Simulation summary

crystal & space group & system & method & magnetic moment [μB per atom] \\
\hline
La2Co3 & Cmce & +2% biaxial strain in the (001) plane, other dimensions held & PBE & 0.42 \\